First-principles data

| crystal | space group | case | method | result |
|---|---|---|---|---|
| monoclinic Co₂Sn₅ | C2/c | 119Sn Mössbauer spectrum | r2SCAN | mean isomer shift against CaSnO3 or SnO2 2.13 mm/s |
| monoclinic ZrTi₅C₃ | C2/m | - | r2SCAN | shear modulus 106 GPa; Young's modulus 267 GPa; Poisson ratio 0.26; density 4.88 g/cm³; hydrostatic bulk modulus 185 GPa; universal anisotropy index 0.20 |
| triclinic CsRe₃O₆F₁₀ | P1̄ | - | r²SCAN+SOC | valence spin splitting 0.00 meV; valence spin splitting coefficient α 0.00 eV Å; conduction spin splitting 0.00 meV; conduction spin splitting coefficient α 0.00 eV Å |
| V4WMo5 | P4/mmm | - | r2SCAN | energy of formation -0.1 eV per atom |